First-principles data

Within PET-OMAD-S (machine-learned potential), ScLiZnAl [F-43m, cubic] is found to have a volume of 16 Å³/atom.

Within HSE06, Cs2ZnCl4F [P4/mmm, tetragonal] is found to have a volume of 32 Å³/atom.

Within HSE06, W4Mo3 [R3m, rhombohedral] is found to have a volume of 16 Å³/atom.

Cu5Ag3 [Amm2, orthorhombic] was studied in r2SCAN+rVV10+SOC, where its volume equals 14 Å³/atom.

Within PBEsol, D022 Pd3In (+1% biaxial strain in the (110) plane) is found to have a volume of 16 Å³/atom.

Within GFN1-xTB (tight binding), Ga4NP3 [P3m1, trigonal] is found to have a volume of 20 Å³/atom.

Within LDA, InAlTe2 [Pnma, orthorhombic] is found to have a volume of 30 Å³/atom.

Within PBEsol, TiRu5 [Amm2, orthorhombic] is found to have a volume of 14 Å³/atom.